According to DFT-r2SCAN, a neutral Zn-on-Cu antisite (site 3 of 3) in ZrCu9Zn2 in C2/m (36-atom cell, from the pure elements) has a defect formation enthalpy ΔH_f of -0.30 eV. At the DFT (LDA) level, rhombohedral intermetallic Ca4In3 in R-3 shows a N(E) within ~0.4 eV of E_F of 0.555 states/eV per atom. At the DD-RSH-CAM level, monoclinic mercury molybdenum oxide HgMoO4 in C2/c shows a calculated largest energy gap near the Fermi level of 4.269 eV and a calculated E_LUMO − E_HOMO of 4.269 eV. According to r²SCAN+SOC, hexagonal intermetallic LaAg3Zn2 in P6_3/mmc (remark: doubtful: it includes the strain energy of another functional's geometry) has a formation energy per atom of -0.22 eV atom⁻¹. At the DFT-r2SCAN level, BaMg2AgZn in I4mm shows a cell parameter a of 4.596 Å, a c-axis lattice parameter of 12.45 Å, a mass density of 4.537 g/cm³, a mean nearest-neighbour distance of 2.972 Å and a smallest interatomic separation of 2.816 Å. At the PBEsol+SOC level, tetragonal intermetallic ScHfCo2(110) surface in P4/mmm (film thickness 4.4 Å) (remark: doubtful: it includes the strain energy of another functional's geometry) shows a γ_surf of 1.79 J/m^2. At the DFT-PBEsol level, orthorhombic indium palladium bismuth antimonide InPd4BiSb2 in Imm2 shows an isotropic aggregate V_P of 3.855 km s⁻¹, a polycrystalline transverse sound velocity of 1.589 km s⁻¹ and a θ_D from the mean sound velocity of 195.8 K. At the DFT-HSE06 level, rhombohedral intermetallic Ti7Cr6(10-11) surface in R-3m (film thickness 12.3 Å) shows a N(E) within ~0.2 eV of E_F of 0.715 states/eV per atom.